Calculated properties

According to TASK, an As vacancy with added 2 F near the interface of Al2O3 on cation-terminated In0.5Ga0.5As(001) (2.0 Å into the In0.5Ga0.5As from interface 1, the upper cation-terminated (001) face of In0.5Ga0.5As against Al2O3) (remark: one site in one model; shallow levels aren't counted) has a stable charge with the Fermi level at the VBM of In0.5Ga0.5As of 1 e and a stable charge with the Fermi level at the CBM of In0.5Ga0.5As of -1 e.